formula	case	method	remark	quadrupole coupling C_Q of ⁶⁷Zn [MHz]	field-gradient asymmetry η
InGaZnO$_{4}$ in the amorphous phase	Zn atom (neighbours O at 1.91, 1.99, 2.04 and 2.13 Å; nearest metal Ga at 2.91 Å; 2.12 Å from the defect) at an O vacancy (charge +2; the missing O was bonded to 2 In and 2 Zn; nearest metals Zn at 2.1 Å, In at 2.3 Å, In at 2.4 Å, Zn at 2.6 Å and Ga at 3.2 Å)	r2SCAN meta-GGA	such values missed their lab check; a learned potential made the glass; the sign means little, as η is near 1	24.8	0.92